DFT results

ScInN2 (I41/amd) by LDA (VWN) => hole conductivity effective mass (directional harmonic mean) 0.551 m0
PbSrAsBr (Pmm2, no. 25) by PBE+D3+SOC => hole conductivity effective mass (directional harmonic mean) 0.737 m0
MoSSe, sheet, +2% biaxial strain in its plane by vdW-DF-cx => hole conductivity effective mass (directional harmonic mean) 2.349 m0, E_strained − E_unstrained 11.50 meV atom⁻¹, mean in-plane 2D stress (positive = tensile) 2.939 N/m
SnGe₂Si₃N₈ (Pm, no. 6), under an applied pressure of 10 GPa by DFT-LDA => hole conductivity effective mass (directional harmonic mean) 1.816 m0
SnSiO₄ (P2, no. 3), -1.5% strain applied along the [100] axis by r2SCAN meta-GGA => hole conductivity effective mass (directional harmonic mean) 5.536 m0
ZrTi3O8 (P-4m2) by GFN1-xTB (tight binding) => hole conductivity effective mass (directional harmonic mean) 3.804 m0
baddeleyite-type HfO₂, +2.4% equibiaxial strain in (001), other strain components zero by DFT (PBEsol) (remark: doubtful) => hole conductivity effective mass (directional harmonic mean) 2.304 m0, E_strained − E_unstrained 20.86 meV atom⁻¹
ScGa2AlO6 (R3) by DFT (PBE) => hole conductivity effective mass (directional harmonic mean) 2.071 m0
AlTlPAs (Pmm2, no. 25) by r2SCAN meta-GGA => hole conductivity effective mass (directional harmonic mean) 0.101 m0, GH 34.33 GPa, aggregate Young's modulus Y (VRH) 87.69 GPa, Poisson's ratio from the Hill-averaged bulk and shear moduli 0.277, vL (polycrystal) 4.456 km s⁻¹
Ga₄InN₅ (R3m, no. 160), ε_biax = +3% in the (0001) plane by DFT (PBEsol) => hole conductivity effective mass (directional harmonic mean) 0.356 m0, E_strained − E_unstrained 23.35 meV atom⁻¹, direction-averaged in-plane stress σip (positive for tension) 9.624 GPa
AlGa₃N₄ (Cm, no. 8), -3% strain applied along the [001] axis by DFT (PBEsol) => hole conductivity effective mass (directional harmonic mean) 0.528 m0, E_strained − E_unstrained 9.367 meV atom⁻¹, applied uniaxial stress (σ > 0 for tension) -8.781 GPa
HSnPO₃, two-dimensional (2D) nanosheet by SCAN => hole conductivity effective mass (directional harmonic mean) 1.761 m0
LaTaO2S2 (R-3m) by DFT (PBE) => hole conductivity effective mass (directional harmonic mean) 0.881 m0
Al₂GaN₃ (Cm, no. 8) by DFT (PBE) => hole conductivity effective mass (directional harmonic mean) 0.656 m0
YGa₂InN₄ (P4̄2m, no. 111) by DFT-LDA => hole conductivity effective mass (directional harmonic mean) 1.576 m0
HfSiC₂ (P6₃mc, no. 186), ε_biax = +0.8% in the (0001) plane by DFT (PBE) (remark: doubtful) => hole conductivity effective mass (directional harmonic mean) 1.457 m0
ZnMgF₄ (Cmmm, no. 65) by PBE+D3(BJ) (remark: doubtful) => hole conductivity effective mass (directional harmonic mean) 2.115 m0
Cu2O (Pn-3m), +1.2% biaxial strain in the (001) plane by r2SCAN meta-GGA => hole conductivity effective mass (directional harmonic mean) 0.483 m0, E_strained − E_unstrained 0.719 meV atom⁻¹, direction-averaged in-plane stress σip (positive for tension) 0.625 GPa; vs observed: unstrained Cu2O (Pn-3m): hole mass 0.58 m_e (cyclotron resonance)
MgBaSeTe (R3m, no. 160) by optB86b-vdW => hole conductivity effective mass (directional harmonic mean) 0.343 m0
Li2TiSiO5 (P4/nmm), +1.5% biaxial strain in the (001) plane, other dimensions held by DFT (PBEsol) => hole conductivity effective mass (directional harmonic mean) 1.512 m0, E_strained − E_unstrained 3.883 meV atom⁻¹, direction-averaged in-plane stress σip (positive for tension) 4.536 GPa
AgLuS2 (R-3m), on the lattice of KLuS2 by vdW-DF => hole conductivity effective mass (directional harmonic mean) 0.506 m0
KAlZr2O6 (Amm2) by DFT (PBEsol) (remark: doubtful) => hole conductivity effective mass (directional harmonic mean) 2.406 m0
AlGaP₂ (P3m1, no. 156), +1.5% strain applied along the [112̄0] axis by DFT (PBE) => hole conductivity effective mass (directional harmonic mean) 0.309 m0, E_strained − E_unstrained 1.783 meV atom⁻¹, applied uniaxial stress (σ > 0 for tension) 1.873 GPa
ZrHfBa₂O₆ (P4/mmm, no. 123), in the Pb₂HfZrO₆ lattice by DFT (PBEsol) (remark: doubtful) => hole conductivity effective mass (directional harmonic mean) 1.143 m0
MgZnO2 (R-3m) by mBJ => hole conductivity effective mass (directional harmonic mean) 1.500 m0
HgCd₂MgTe₄ (Cm, no. 8), +2.4% [001] uniaxial strain, lateral dimensions fixed by WC => hole conductivity effective mass (directional harmonic mean) 0.158 m0, E_strained − E_unstrained 3.558 meV atom⁻¹, applied uniaxial stress (σ > 0 for tension) 1.364 GPa
GaTe, two-dimensional (2D) nanosheet, biaxially strained in plane by +1.5% by r2SCAN meta-GGA => hole conductivity effective mass (directional harmonic mean) 1.534 m0, E_strained − E_unstrained 3.725 meV atom⁻¹, mean in-plane 2D stress (positive = tensile) 1.141 N/m
ZnCd₂SeTe₂ (Imm2, no. 44), sheared by +2.25% between the [010] and [001] axes by DFT (PBE) => hole conductivity effective mass (directional harmonic mean) 0.145 m0, E_strained − E_unstrained 0.931 meV atom⁻¹, shearing stress 0.397 GPa
Mo₃WS₈ (Pmm2, no. 25), ε_biax = +0.75% in the (010) plane by GFN1-xTB (tight binding) (remark: doubtful: it relaxed to a cell whose proportions differ from the given one's by over 8%) => hole conductivity effective mass (directional harmonic mean) 0.909 m0, E_strained − E_unstrained 1.206 meV atom⁻¹, direction-averaged in-plane stress σip (positive for tension) 1.454 GPa
Nb₃Al₃N₈ (Pm, no. 6) by DFT (PBEsol) => hole conductivity effective mass (directional harmonic mean) 1.262 m0
CSiO₄ (P321, no. 150) by r2SCAN meta-GGA => hole conductivity effective mass (directional harmonic mean) 1.625 m0
cubic perovskite NiKF₃ by DFT (PBE) (remark: doubtful) => hole conductivity effective mass (directional harmonic mean) 9.023 m0